Compound	Space group	Method	Remark	Energy of mixing ΔE_mix (reference states: TaGa and VGa, both in space group Cmcm) [meV atom⁻¹]
TaV3Ga4	Cm	DFT (r2SCAN)	doubtful: the cell and its end members may not have kept one structure	43.45
TaVGa2	Pm	DFT (r2SCAN)	doubtful: the cell and its end members may not have kept one structure	85.14